First-principles data

* SnZrPb2O6 (#160): PBEsol ΔHf -2.05 eV/atom
* GaCoO3 (Pm-3m): LDA (remark: doubtful: it includes the strain energy of another functional's geometry) ΔHf -1.03 eV/atom
* KEuPd5Cu5 (Cmm2): r2SCAN ΔHf -0.21 eV/atom
* Si4GeSn3 (#8): PBE (remark: doubtful: it includes the strain energy of another functional's geometry) ΔHf 0.19 eV/atom
* zinc blende ZnS: r2SCAN (remark: doubtful: it includes the strain energy of another functional's geometry) ΔHf -0.98 eV/atom; vs expt.: formation enthalpy = -205.98 kJ/mol (sphalerite, 298.15 K)
* LaLiGeP2 (#47): WC (remark: doubtful: it includes the strain energy of another functional's geometry) ΔHf -0.78 eV/atom
* Mo3WS8 (#25): PET-MAD-S 1.6+D3(BJ) (machine-learned potential) ΔHf -1.06 eV/atom
* MgCd3S2Se2 (#156): PBE ΔHf -0.80 eV/atom
* MgCd5S2Se4 (#156): PBEsol ΔHf -0.68 eV/atom
* CoPtFe2 (#47): PBE ΔHf -0.09 eV/atom
* Ag2NaSbTe4 (#121): PBE (remark: doubtful: it includes the strain energy of another functional's geometry) ΔHf -0.18 eV/atom
* TaHf7Si8 (Pmmm): MS2 (remark: doubtful: it includes the strain energy of another functional's geometry) ΔHf -0.34 eV/atom
* NbSe2F (#19): PBE (remark: doubtful: it includes the strain energy of another functional's geometry) ΔHf -1.20 eV/atom
* Ni2Ga3 (#164): MACE-MPA-0 (machine-learned potential) ΔHf -0.41 eV/atom
* gallium(II) selenide (GaSe), two-dimensional structure: PBE ΔHf -0.60 eV/atom
* Ru2PdSi3 (#99): SevenNet-l3i5 (machine-learned potential) ΔHf -0.44 eV/atom
* Sn5MgSe6 (#35): LDA ΔHf -0.40 eV/atom
* AlIn2PSb2 (#119): PET-MAD-S 1.6 (machine-learned potential) ΔHf -0.26 eV/atom
* SRO (SrRuO3) (#63): PBE (remark: doubtful: it includes the strain energy of another functional's geometry) ΔHf -1.76 eV/atom
* IrRu3 (#25): LDA (remark: doubtful: it includes the strain energy of another functional's geometry) ΔHf -0.02 eV/atom
* PZT 50/50 (Pb2ZrTiO6) (#123): rSCAN (remark: doubtful: it includes the strain energy of another functional's geometry) ΔHf -2.64 eV/atom
* zinc selenate (ZnSeO4) (#62): MACE-MPA-0 (machine-learned potential) ΔHf -1.06 eV/atom; vs expt.: ZnSeO4 (phase not stated): formation enthalpy = -674 kJ/mol, or -1.16 eV/atom
* Zn3CdO4 (#156): SevenNet-0 (machine-learned potential) ΔHf -1.33 eV/atom
* AlRhLi2 (#216): PET-MAD-S 1.6 (machine-learned potential) ΔHf -0.49 eV/atom